First-principles data

## In3AlN4 in Pm, aluminum-site zinc (ZnAl), 1 in 4
rev-vdW-DF2 results
remark: doubtful: it includes the strain energy of another functional's geometry
substitution energy: 3.98 eV

## YScF6 in Fm-3m, yttrium-site titanium (TiY), 1 in 4
PBE results
remark: doubtful: it includes the strain energy of another functional's geometry
substitution energy: 3.89 eV